We ran AM05 on tetragonal GaAgPtPd (No. 139) and found that its E$_{f}$ is -0.43 eV per atom.
When tetragonal Sn$_{2}$InAu (No. 123) is calculated with HSE06 (remark: doubtful: it includes the strain energy of another functional's geometry), the E$_{f}$ is 0.02 eV per atom.
When Ga2TeSe (R3m) is calculated with LDA, the E$_{f}$ is -0.40 eV per atom.
We ran r²SCAN on trigonal RhRbS$_{2}$ (No. 164) and found that its E$_{f}$ is -0.91 eV per atom.